| formula | symmetry | method | enthalpy of formation [eV/atom] | experimental value |
|---|---|---|---|---|
| triclinic Ga₂O | P1̄ | r²SCAN | -1.11 | Ga2O (phase not stated): formation enthalpy -82 kcal/mol (298 K) |
| MgNi2Mn3O8 | Imm2 | r2SCAN+U | -1.92 | - |